HISS run on A-La2O3, O-site C, total magnetic moment 0 μB for q = +4 and 1 μB for q = +3, metastable configuration at q = +3 (remark: it has rearranged away from the named sites; one charge is never the lowest (negative U); such barriers missed their lab check, and real ones can be far lower) finished: Marcus capture barrier (electron capture at charge +4) = 0.05 eV